Computed values

S1 Se3 Ta1 W1 [Cm, no. 8], phosphorus on the selenium site (P<sub>Se</sub>) (site 1 of 6), 1-in-12 replacement | rev-vdW-DF2 | density of states N(E) averaged over approximately E<sub>F</sub> ± 0.4 eV 0.357 states/eV per atom
Mg1 Rh1 Si2 [Cmcm, no. 63], neutral nitrogen interstitial (N<sub>i</sub>), supercell of 32 atoms | HSEsol | density of states N(E) averaged over approximately E<sub>F</sub> ± 0.4 eV 0.207 states/eV per atom
Cr1 Ga4 [R-3m, no. 166] | DFT-LDA | density of states N(E) averaged over approximately E<sub>F</sub> ± 0.4 eV 0.262 states/eV per atom
Cu3Au-type MnPt<sub>3</sub>, tantalum on the manganese site (Ta<sub>Mn</sub>), 1-in-8 replacement | DFT (PBEsol) (remark: doubtful) | density of states N(E) averaged over approximately E<sub>F</sub> ± 0.4 eV 0.722 states/eV per atom
Ni7 Si1 [Fm-3m, no. 225] | r²SCAN+rVV10 | density of states N(E) averaged over approximately E<sub>F</sub> ± 0.4 eV 0.906 states/eV per atom | electron spin polarization in an energy window around E<sub>F</sub> -57.76 % | largest local spin magnetic moment μ<sub>spin</sub> 0.827 μB
Ta5Nb5W2 [C2/m] | r2SCAN meta-GGA | density of states N(E) averaged over approximately E<sub>F</sub> ± 0.4 eV 1.104 states/eV per atom
Au3 In4 Sn2 [P-3m1, no. 164] | HSE06 hybrid DFT | density of states N(E) averaged over approximately E<sub>F</sub> ± 0.4 eV 0.320 states/eV per atom
Au4 In1 Sn3 Sr2 [P-4m2, no. 115] | BEEF-vdW | density of states N(E) averaged over approximately E<sub>F</sub> ± 0.4 eV 0.405 states/eV per atom
Ca1 N6 Y3 Zr2 [C2/m, no. 12] | HSE03 | density of states N(E) averaged over approximately E<sub>F</sub> ± 0.4 eV 0.131 states/eV per atom
Mg3 Pd4 Sb1 [R-3m, no. 166] | r²SCAN+D3(BJ)-ATM | density of states N(E) averaged over approximately E<sub>F</sub> ± 0.4 eV 0.283 states/eV per atom
L21 MnRh<sub>2</sub>Al | DFT-LDA | density of states N(E) averaged over approximately E<sub>F</sub> ± 0.4 eV 0.576 states/eV per atom | electron spin polarization in an energy window around E<sub>F</sub> 78.27 % | largest local spin magnetic moment μ<sub>spin</sub> 3.202 μB | MCA energy (positive for easy-axis anisotropy) 0.000 meV atom⁻¹ | K<sub>MCA</sub> (> 0 for an easy axis) 0.000 MJ/m³ | μ<sub>orb</sub> of the most magnetic element 0.040 μB
Cr1 Mn4 Se8 [R-3m, no. 166], cadmium on the manganese site (Cd<sub>Mn</sub>) (site 1 of 2), 1-in-8 replacement | MGGAC | density of states N(E) averaged over approximately E<sub>F</sub> ± 0.4 eV 0.300 states/eV per atom | electron spin polarization in an energy window around E<sub>F</sub> 99.41 % | net μ<sub>spin</sub> per cell 31 μB | largest local spin magnetic moment μ<sub>spin</sub> 4.372 μB
gamma′-TaCo<sub>3</sub>, silicon on the cobalt site (Si<sub>Co</sub>), 1-in-24 replacement | DFT (PBEsol) | density of states N(E) averaged over approximately E<sub>F</sub> ± 0.4 eV 0.935 states/eV per atom
Al1 Sb1 Se4 [C2/m, no. 12], neutral aluminum interstitial (Al<sub>i</sub>), supercell of 36 atoms | optB88-vdW | density of states N(E) averaged over approximately E<sub>F</sub> ± 0.4 eV 0.225 states/eV per atom
Ti4NbC3N2 [R-3m], neutral Nb vacancy, 40-atom cell | r2SCAN meta-GGA | density of states N(E) averaged over approximately E<sub>F</sub> ± 0.4 eV 0.238 states/eV per atom
Fe1 Ni5 Pd2 [I4/mmm, no. 139], neutral palladium vacancy (V<sub>Pd</sub>), supercell of 32 atoms | HISS (remark: doubtful: the cells may be in different spin or electronic states, so their differences needn't come from the stated change) | density of states N(E) averaged over approximately E<sub>F</sub> ± 0.4 eV 0.222 states/eV per atom | electron spin polarization in an energy window around E<sub>F</sub> -7.79 % | net μ<sub>spin</sub> per cell 32.05 μB | largest local spin magnetic moment μ<sub>spin</sub> 3.316 μB